Simulation summary

* γ-Ni3Mo, calculated at 300 K: r2SCAN (remark: metallic, and in good metals electrons carry most of the heat; the lattice part leaves out scattering by electrons, so may be too high) electronic thermal conductivity by Wiedemann Franz at 300 K 34 W/(m K), lattice thermal conductivity 18 W/(m K), isotopically pure lattice thermal conductivity 20 W/(m K), lattice thermal conductivity in 100 nm grains 14 W/(m K), lattice thermal diffusivity 5.3 mm²/s, isochoric heat capacity 3.31 MJ/(m³ K), heat capacity weighted anharmonic linewidth percent of frequency 0.57
* BaY2PtO5 [P4/mbm]: r2SCAN energy of formation -3.0 eV/atom
* GaS [C2/m]: r2SCAN+rVV10 mean on site force constant (Ga) 169 N/m, mean on site force constant (S) 143 N/m
* Ga4SiO8 [C2/m, #12]: HSE06 electronic permittivity 3.34, refractive index 1.83, birefringence 0.068, reflectance below the gap 0.086, electronic polarisability 14.2 Å³ per formula unit
* GeSeS [Pmm2, #25], calculated at 600 K: r2SCAN+rVV10 frequency below which heat is carried (50%) 62 cm-1, frequency below which heat is carried (90%) 131 cm-1
* MgSr3GeN4 [Pnna, #52], calculated at 300 K: r2SCAN median free path (heat carriers) 41 nm, median speed (heat carriers) 2.8 km/s, median lifetime (heat carriers) 13 ps
* AgInTiS3 [Cmcm]: r2SCAN (remark: has imaginary modes; without LO-TO splitting) top optical phonon 362 cm-1
* Sn2MgO3 [Pnma, #62]: r2SCAN electron Frohlich coupling 1.01, electron polaron binding 53 meV, electron polaron mass 0.46 m_e, hole Frohlich coupling 1.52, hole polaron binding 81 meV, mean longitudinal polar phonon 51 meV
* Ni2LaGe2 [I4/mmm, #139]: r2SCAN percent change of axes for 1 percent of volume (a) 0.27, percent change of axes for 1 percent of volume (c) 0.45
* AlGa3P4 [I-42m, #121]: r2SCAN with spin–orbit coupling undoped Seebeck coefficient (a, 900 K) -77 μV/K, undoped Seebeck coefficient (c, 900 K) -54 μV/K
* MnCu3Se2S2 [C2, #5], calculated at 300 K: r2SCAN frequency below which heat is carried (50%) 36 cm-1, frequency below which heat is carried (90%) 72 cm-1
* InZr2N [P63/mmc, #194], calculated at 300 K: r2SCAN median free path (heat carriers) 27 nm, median speed (heat carriers) 2.3 km/s, median lifetime (heat carriers) 11 ps